Crystal & Space group & System & Theory & Remark & Eb (positive if bound) [eV] \\
\hline
Cu & Fm-3m, No. 225 & interstitial-substitutional H-P pair (P on the Cu site), 108-site supercell, 4.01 Å apart, sharing 1 host neighbour, H beside 6 Cu & PBEsol on rescaled r2SCAN geometries & not checked against measurements & -0.018 \\